Calculated properties

Within r2SCAN+U, CoCrF6 in P21/c (substrate: sapphire(1-102)) is found to have a film strain on (1−102) sapphire in the best-matching simple epitaxial relationship of 4.8 % and a minimum lattice-matching area on a sapphire(1−102) substrate at 2% tolerance of 220 Å².